Computed values

Within r2SCAN+D3(BJ), GaAl4P4N (space group P1) (remark: doubtful: it includes the strain energy of another functional's geometry) is found to have a formation energy referenced to the I-4 phases of GaAl4P5 and GaAl4N5 of 95.52 meV atom⁻¹.